Calculated properties

compound; space group; case; method; remark; result
HgIrCl₆; C2, #5; -; rev-vdW-DF2; -; net spin moment 0.05 μB/atom
BaSbAs; P2₁/m, #11; La incorporated on the Ba sublattice, 1 in every 8 substituted; HSE06; doubtful: it includes the strain energy of another functional's geometry; ΔE_sub -0.63 eV
ordered Sr₀.₇₅Ca₀.₂₅Al₂; Cm, #8; neutral Al-site vacancy (site 2 of 4), 36-atom simulation cell, with respect to the elemental phases; PBEsol; -; defect formation energy 1.33 eV
Tl4ZrTe4; C2/m; neutral Tl vacancy (5-fold site), 27-atom cell, from the pure elements; OFR2; doubtful: it includes the strain energy of another functional's geometry; defect formation energy 1.15 eV
MgYAg₆; C2/m, #12; neutral Ag-site vacancy (next to 8 Ag, 1 Mg and 3 Y), 32-atom simulation cell, with respect to the elemental phases; PET-MAD-S 1.6 (machine-learned potential); -; defect formation energy 0.82 eV
Ba₃ScZr₂O₉; P3̄m1, #164; Ca incorporated on the Ba sublattice (site 2 of 2), 1 in every 6 substituted; PBEsol; -; ΔE_sub 0.60 eV
CaLaYAg; P4mm, #99; (110) facet, thickness t = 12.8 Å; PBEsol; -; WF 2.99 eV
CaThI₆; R3̄, #148; neutral native Ca interstitial, cell size N_atoms = 32; PBEsol; -; "total spin magnetic moment of the cell 2 Bohr magnetons; largest on-site spin moment 0.243 Bohr magnetons"